Computed values

DFT-PBEsol predicts that HfO$_8$Si$_3$ (space group P3m1) (at the lattice parameters of GeSi$_3$O$_8$) (remark: doubtful) has a hole effective mass (harmonic mean over directions) of 1.623 mₑ. r2SCAN+rVV10 gives Bi2In4SeTe8 (space group Cm) (remark: doubtful: the gap is so narrow that the bands may be inverted) a hole effective mass (harmonic mean over directions) of 0.696 mₑ. DFT-PBEsol gives HgS$_2$Zn (space group P3m1) a hole effective mass (harmonic mean over directions) of 0.172 mₑ, a G$_H$ of 22.43 GPa, a VRH Young's modulus of 60.47 GPa, a C$_{11}$ of 91.08 GPa and a C$_{12}$ of 50.50 GPa. SCAN gives AgAlSSe (space group Cc) (+1.5% biaxial strain in the (010) plane) a hole effective mass (harmonic mean over directions) of 0.602 mₑ.